Computed values

compound; symmetry; method; mean atomic volume [A^3/atom]
Ca4 Sn1 Te5; I4/mmm, #139; r2SCAN+rVV10; 32
O1 Sc6 Sn2; Fm-3m, #225; r2SCAN meta-GGA; 20
Hf3 Mn1 N8 Sc3; R-3m, #166; r2SCAN meta-GGA; 12
Al1 Mn2 W1; P4/mmm, #123; r2SCAN meta-GGA; 14